DFT results

## V5WN6 (P-62m)
vdW-DF-cx results
remark: doubtful: it includes the strain energy of another functional's geometry
energy of mixing from WN and VN in the P-6m2 structure: -61.81 meV/atom

## VW2N3 (P-62c)
HSE06 results
remark: doubtful: it includes the strain energy of another functional's geometry
energy of mixing from WN and VN in the P-6m2 structure: -72.69 meV/atom

## N2VW (P-62m)
vdW-DF-cx results
remark: doubtful: it includes the strain energy of another functional's geometry
energy of mixing from WN and VN in the P-6m2 structure: -95.03 meV/atom